TiN(111), with a full layer of O in the places of the next N, and H on one O in three, carrying the product of Mo(CO)6 → Mo(CO)5* + CO, H2 adsorbed, in-plane cell area 0.93 nm², pressure of the gas 10 Pa; transition-state theory on optB88-vdW//r2SCAN+rVV10 (remark: not checked against measurements; the precursor's own reaction is doubtful); log10 θ_eq of the intact molecule at 250 °C, neglecting reactions: -7.5